DFT results

Formula	Symmetry	System	Functional	Remark	E_surf [J/m2]
tantalum nitride	P6̄2m, No. 189	(101̄0) face, 16.5 Å film	DFT-PBEsol	-	2.99
β-Mn2V2O7	C2/m	(110) surface, 5.1 Å film	DFT-PBE	-	0.40
WVO4	Cmmm	(100) surface, 6.6 Å film	MACE-MPA-0 (machine-learned potential)	-	1.20
MgZn3O4	P3m1	(11-20) surface, 8.1 Å film	PBEsol+D3(BJ)	doubtful: it includes the strain energy of another functional's geometry	1.62
FeCo	Cmmm, No. 65	(010) face, 6.0 Å film	EAM (force field)	-	1.78
BaSeS	Cc	(010) surface, 4.9 Å film	PET-OMat-S (machine-learned potential)	-	0.34
SnAuAg	I4mm, No. 107	(100) face, 3.7 Å film	DFT-PBEsol	-	0.79
sinoite (disilicon dinitride oxide)	-	(010) face, 11.1 Å film	DFT-PBE	-	1.99
Au2InGa2	P63/mmc	(0001) surface, 12.8 Å film	SevenNet-l3i5 (machine-learned potential)	-	0.58
In₂CO	P3m1, No. 156	(112̄0) face, 5.5 Å film	DFT-PBE	-	0.94
Hg2AsI	R3m	(11-20) surface, 6.7 Å film	DFT-r2SCAN	doubtful: it includes the strain energy of another functional's geometry	0.07
HfZrO4	I41/a	(110) surface, 7.1 Å film	RPBE	doubtful: it includes the strain energy of another functional's geometry	0.67
umangite (Cu₃Se₂)	-	(100) face, 6.2 Å film	MACE-MPA-0 (machine-learned potential)	-	0.85
NiCu2Al4	R3m	(11-20) surface, 6.9 Å film	r²SCAN+rVV10	doubtful: it includes the strain energy of another functional's geometry	1.49
Al4GeO8	C2/m	(001) surface, 7.6 Å film	rigid-ion Morse (force field)	-	2.21
SnGeSSe	R3m, No. 160	(112̄0) face, 4.0 Å film	DFT-PBEsol	-	0.22
PdNiGe₂	Pmn2₁, No. 31	(100) face, 3.5 Å film	DFT-PBEsol	-	1.30
ordered PdGe₀.₅Si₀.₅	P2₁, No. 4	(100) face, 14.8 Å film	RPBE	doubtful: it includes the strain energy of another functional's geometry	0.37
rock-salt RbF	Fm-3m	(001) surface, 23.0 Å film	DFT-r2SCAN	-	0.19
Ag₃Au	P6₃/mmc, No. 194	(0001) face, 11.8 Å film	DFT-PBEsol	-	0.99
Sr₃As₄	Fdd2, No. 43	(010) face, 13.3 Å film	PBE+D3(BJ)	doubtful: it includes the strain energy of another functional's geometry	0.72
BiCoTi	F4̄3m, No. 216	(110) face, 6.3 Å film	DFT-r2SCAN	-	1.59
BiBaO₂Cl	Cmcm, No. 63	(100) face, 8.7 Å film	PBEsol+D3(BJ)	doubtful: it includes the strain energy of another functional's geometry	1.22
2H-copper aluminum oxide	-	(112̄0) face, 7.2 Å film	DFT-PBE	-	1.28
Ti4HgPbC2	P-6m2	(11-20) surface, 4.7 Å film	DFT-PBEsol	-	2.15
shcherbinaite (vanadium pentoxide)	-	(010) face, 11.6 Å film	DFT-PBE	doubtful: it includes the strain energy of another functional's geometry	0.46
ordered Mg₀.₅Hg₀.₅Te	R3m, No. 160	(112̄0) face, 4.6 Å film	DFT (LDA)	doubtful: it includes the strain energy of another functional's geometry	0.29
Al₃Ni₂Rh	C2/m, No. 12	(001) face, 18.7 Å film	MACE-MPA-0 (machine-learned potential)	-	1.46
galena (PbS)	Fm-3m	(001) surface, 5.9 Å film	DFT-PBE	-	0.11
scheelite-type lead tungstate	-	(001) face, 8.9 Å film	PET-MAD-S 1.6 (machine-learned potential)	-	0.38
CuAuSb	Pmm2, No. 25	(010) face, 10.5 Å film	WC	doubtful: it includes the strain energy of another functional's geometry	0.93
ordered Ge₀.₅Sn₀.₅O₂	Cmmm, No. 65	(010) face, 6.6 Å film	rigid-ion Morse (force field)	-	1.78